First-principles data

[DFT (r2SCAN)] interstitial O at the Σ3 (112)[1-10] symmetric tilt grain boundary in L12 Al3Sc, solute concentration at the boundary of 1 atom/1.64 nm² (remark: not checked against measurements): lowest segregation energy relative to an interstitial site in bulk Al3Sc (negative = favored) = -1.22 eV
[DFT-PBEsol] interstitial F at the metastable form of the coincidence interface of Al3Sc(111) with N-terminated wurtzite AlN(000-1), one solute atom per 1.16 nm², matched at 4:13 surface cells, rotated by 13.9°, AlN strained by 3.2% and 3.2% (remark: not checked against measurements; an idealized interface, with no sites tried inside the AlN; the clean interface may be only metastable): lowest segregation energy relative to an interstitial site in bulk Al3Sc (negative = favored) = -2.42 eV
[DFT (r2SCAN)] interstitial C at the Al3Sc(111)/N-terminated TiN(111) coincidence interface, minimum-energy interstitial site, 1 solute atom/0.87 nm², supercell matching 1:4 surface cells, rotation θ = 0°, ε(TiN) = -3.4%, -3.4% (remark: not checked against measurements; an idealized interface, with no sites tried inside the TiN): E_seg relative to a bulk Al3Sc interstitial site (negative = bound) = 0.09 eV
[DFT (r2SCAN)] interstitial O at the Al3Sc(111)/Ti(0001) coincidence interface, Γ = 1/0.87 atoms/nm², 1:4 interface supercell, twisted by 0°, Ti lattice strained -1.6% and -1.6% (remark: not checked against measurements; an idealized interface, with no sites tried inside the Ti): lowest segregation energy relative to an interstitial site in bulk Al3Sc (negative = favored) = -1.56 eV
[DFT (r2SCAN)] interstitial C at the coincidence interface of Al3Sc(111) with Ru(0001), most stable interstitial site, one solute atom per 0.87 nm², matched at 3:13 surface cells, rotated by 16.1°, Ru strained by 2.7% and 2.7% (remark: not checked against measurements; an idealized interface, with no sites tried inside the Ru): E_seg relative to a bulk Al3Sc interstitial site (negative = bound) = -0.53 eV
[DFT (r2SCAN)] C interstitial at the coincidence-site-lattice interface between Al3Sc(111) and N-terminated TaN(0001) with the WC structure, one impurity atom per 0.87 nm², near-coincidence match of 1:4 surface cells, in-plane rotation 0°, misfit accommodated by straining TaN -1.6% and -1.6% (remark: not checked against measurements; an idealized interface, with no sites tried inside the TaN): lowest segregation energy relative to an interstitial site in bulk Al3Sc (negative = favored) = 0.23 eV
[r2SCAN+rVV10] interstitial N at the coincidence interface of Al3Sc(111) with two sheets of graphene, one solute atom per 0.87 nm², matched at 3:16 surface cells, rotated by 30°, graphene strained by 1.8% and 1.8% (remark: not checked against measurements; an idealized interface, with no sites tried inside the graphene): lowest segregation energy relative to an interstitial site in bulk Al3Sc (negative = favored) = -0.61 eV
[RPBE] Al3Sc(111)/α-quartz SiO2(0001) CSL heterointerface (O-terminated SiO2) with interstitial N, one impurity atom per 0.87 nm², near-coincidence match of 3:4 surface cells, in-plane rotation 30°, misfit accommodated by straining SiO2 1.7% and 1.7% (remark: not checked against measurements; an idealized interface, with no sites tried inside the SiO2; the partner has distorted; a lower structure may exist): lowest segregation energy relative to an interstitial site in bulk Al3Sc (negative = favored) = -1.70 eV
[DFT (r2SCAN)] interstitial O at the coincidence interface of Al3Sc(111) with Si-terminated 3C-SiC(111), one impurity atom per 1.16 nm², near-coincidence match of 4:13 surface cells, in-plane rotation 13.9°, misfit accommodated by straining SiC 4.1% and 4.1% (remark: not checked against measurements; an idealized interface, with no sites tried inside the SiC): lowest segregation energy relative to an interstitial site in bulk Al3Sc (negative = favored) = -1.54 eV